DFT results

When C on Si's site with added H near the interface of nitrided SiO2 on the polar faces of 4H-SiC (0.7 Å into the 4H-SiC from interface 1, the Si face, (0001), of 4H-SiC against nitrided SiO2) is calculated with r²SCAN (remark: one site in one model; the passivant doesn't stay bonded at the defect; this method missed its lab check), the N-H bond length, charge state 0 is 1.009 Å, the harmonic N-H stretch wavenumber, charge state 0 is 3590 cm^-1, the anharmonic N-H stretch wavenumber, charge state 0 is 3448 cm^-1, the N-D stretch frequency in the harmonic approximation, charge state 0 is 2623 cm^-1 and the anharmonic N-deuterium stretching vibrational frequency in the 0 charge state is 2547 cm^-1.